When monoclinic Cu8Ge3 (C2/m) is calculated with r²SCAN, the magnetic moment per atom is 0.0 μB per atom.